Formula	Space group	Case	Method	Result
γ-MoC	P-6m2	biaxially strained by +1% in the (0001) plane	r2SCAN+rVV10	near-Fermi-level density of states (DOS, window half-width ≈ 0.2 eV) 0.202 states/eV per atom; mean magnitude of the group velocity on the Fermi surface 5.783 10⁵ m/s; E_strain 4.953 meV/atom; average in-plane stress (σxx + σyy)/2 (tensile > 0) 7.637 GPa
Ca2Cu2SiGe	P-6m2	-	LDA	near-Fermi-level density of states (DOS, window half-width ≈ 0.2 eV) 0.785 states/eV per atom